| compound | space group | system | method | remark | result |
|---|---|---|---|---|---|
| monoclinic As2Se3 | P21/c | Si on Se's site, on the 4e site with 2 As neighbours at a mean 2.43 Å | HSE06 | - | distance from the Si atom to its nearest neighbour, Se (charge +2) 2.26 Å; displacement of the Si atom from the lattice site (charge +2) 1.71 Å; distance from the Si atom to its nearest neighbour, Se (charge +1) 2.26 Å; displacement of the Si atom from the lattice site (charge +1) 1.61 Å; distance from the Si atom to its nearest neighbour, As (charge 0) 2.38 Å; displacement of the Si atom from the lattice site (charge 0) 0.73 Å |
| cadmoselite (cadmium selenide) | - | Si dopant on a Cd site | HSE06 | this charge state isn't settled | distance from the Si atom to its nearest neighbour, Se (charge +2) 2.31 Å; displacement of the Si atom from the lattice site (charge +2) 0.01 Å |
| cristobalite-like GeSe2 | I-42d | interstitial Si | r²SCAN+rVV10 | this charge state isn't settled | distance from the Si atom to its nearest neighbour, Se (charge +4) 2.36 Å |